First-principles data

## trigonal SiGe (space group P3m1)
PW91 results
volume: 22.1 Å^3/atom

## orthorhombic CdZnF₄ (space group Cmmm)
mBJ results
theoretical smallest valence-to-conduction band gap at the same k-point: 6.174 eV